DFT results

We ran PBEsol ΔSCF on r²SCAN+rVV10 geometries on an O atom (in C4H10AlO; bonded to C and Al; accepting 2 H bonds from O) of the adsorbed product of the step O-H* + AlMe2(OiPr) → O-AlMe(OiPr)* + CH4 on am-SiO2 with a surface OH concentration of 4.1 per nm² (adsorbed at a surface density of 0.69 × 10¹⁴ per cm²) (remark: not checked against measurements; one small patch, and a learned potential made the glass; the surface is metastable, as it has a lower form; the product may have lower forms) and found that its O 1s core-level shift with respect to O bound to C and Al in gaseous dimethylaluminum isopropoxide is 0.26 eV.